First-principles data

Co_3 cluster on OH/H-terminated Si(100)-(2×1) (one OH and one H per dimer, all OH on the same side of the dimer row), most stable isomer identified, with any surface reaction / rev-vdW-DF2 (remark: the same calculation in r2SCAN+rVV10 missed its lab check; may include a change of the surface itself; an atom lies within the surface; the lowest form lies wholly beneath the top layer; it reacts with the surface, and a lower structure may well be missing) / energy per atom above the bulk-metal reference 1.10 eV / mean adsorption energy per atom relative to free atoms (positive = exothermic) 4.07 eV
2-atom Zn nanocluster on a single-layer 1T-SnS2 nanosheet, best structure from the search, no reaction with the substrate / r2SCAN+rVV10 (remark: this method missed its lab check) / energy per atom above the bulk-metal reference 0.91 eV / mean adsorption energy per atom relative to free atoms (positive = exothermic) 0.78 eV
Zn_4/β-Si3N4(0001) (bare surface), best structure from the search, no reaction with the substrate / r2SCAN+rVV10 (remark: this method missed its lab check; the surface is metastable, as it has a lower form) / energy per atom above the bulk-metal reference -0.36 eV / mean adsorption energy per atom relative to free atoms (positive = exothermic) 2.05 eV / fragmentation energy into adsorbed clusters of 2 and 2 atoms 0.87 eV
a 6-atom Co cluster on bare CoSi2(111), ending in a Si-Co-Si trilayer, lowest form found, unreacted with the surface / r2SCAN+rVV10 (remark: this method missed its lab check; a larger cell may hold a lower, longer shape; the flat form isn't level; the reference is hcp Co, though this method puts fcc lower) / energy per atom above the bulk-metal reference 0.09 eV